Calculated properties

## AlN(10-10) surface with every top-layer Al capped by one NH2 and every top-layer N capped by one H, reaction N-AlMe(OiPr)* + NH2 → N-Al(NH2)(OiPr)* + Me (ligand's substitution by a radical; following N-H* + AlMe2(OiPr) → N-AlMe(OiPr)* + CH4; the grafted Al is bonded to one N and one NH2 of the surface), 0.93 nm² cell
HSE06-D3(BJ)//r2SCAN+rVV10 results
remark: not checked against measurements
adsorption energy before reaction (negative if bound): -0.37 eV
reaction energy with both reactants and products at infinite separation: -1.16 eV
E_rxn with the gaseous product still adsorbed, relative to the separated reactants: -1.40 eV
energy of desorption of the gaseous product: 0.24 eV

## (2×1)-reconstructed Si0.5Ge0.5(100) surface with each dimer atom terminated by one fluorine atom, etch step (*Si)2SiF2 + F2(g) → (*Si)SiF3 + *SiF (F2 breaking the Si-Si back bond; once the site has reacted with 1 F2), at the Si that starts bonded to F at 1.59, F at 1.59, Si at 2.33 and Si at 2.34 Å, whose 2.34 Å bond breaks, 1.22 nm² cell
RPBE//r2SCAN+rVV10 results
remark: not checked against measurements; one random arrangement of the alloy
reactant adsorption energy (negative if bound): 0.21 eV
energy change on forming the product from the separated reactants: -6.48 eV
reaction energy at the most favourable site found (product relative to separated reactants): -6.72 eV

## β-Si3N4(0001) with 6.0 NH2 and 6.0 NH per nm², etch step (*N)2(*NH)SiF + HF(g) → (*N)(*NH)SiF2 + *NH (HF breaking the Si-N back bond (to *N)), 1.50 nm² cell
HSE06-D3(BJ)//r2SCAN+rVV10 results
remark: not checked against measurements
adsorption energy before reaction (negative if bound): -0.71 eV
energy of the product relative to the separated reactants: 0.20 eV
reaction energy relative to the separated reactants, at the most favorable site found: -0.06 eV

## F-terminated Ge(100)-(2×1) (one F per dimer atom), etch step (*Ge)2GeF2 + H2O(g) → (*Ge)GeF2(OH) + *GeH (H2O breaking the Ge-Ge back bond; once the site has reacted with 1 F2), 1.28 nm² cell
HSE06-D3(BJ)//r2SCAN+rVV10 with a ωB97M-V cluster correction results
remark: not checked against measurements
reactant adsorption energy (negative if bound): -0.73 eV
energy change on forming the product from the separated reactants: 0.08 eV

## NiCl2 surface with (10-14) orientation, ligand transfer Cl* + SiI(CH3)3 → I* + SiCl(CH3)3, which hands I to a top Ni atom (originally bonded to 5 Cl), 1.44 nm² cell
HSE06-D3(BJ)//r2SCAN+rVV10 results
remark: not checked against measurements
adsorption energy before reaction (negative if bound): -0.83 eV
energy of the separated products relative to the separated reactants: -0.34 eV
energy change from the separated reactants to the products as adsorbed, desorption not included: -0.25 eV

## bare monoclinic WO3(001), reaction H2S → SH* + H* (dissociative adsorption), 1.08 nm² cell
rev-vdW-DF2//r2SCAN+rVV10 results
remark: not checked against measurements
adsorption energy before reaction (negative if bound): -0.78 eV
E(product) − E(separated reactants): 0.21 eV

## α-cristobalite SiO2(101) surface with 4.9 single silanol groups/nm², reaction O-H* + Mg(EtCp)2 → O-Mg(EtCp)* + EtCpH (first ligand exchange), 1.63 nm² cell
rev-vdW-DF2//r2SCAN+rVV10 results
remark: not checked against measurements; a ligand has slipped in that state
reactant adsorption energy (negative if bound): -0.91 eV

## Cl-terminated Si(100)-(2×1) (one Cl per dimer atom), etch step (*Si)2(*SiCl)SiCl + FNO(g) → (*Si)(*SiCl)SiClF + *Si(NO) (FNO breaking the Si-Si back bond), 1.18 nm² cell
rev-vdW-DF2//r2SCAN+rVV10 results
remark: not checked against measurements
reactant adsorption energy (negative if bound): -0.17 eV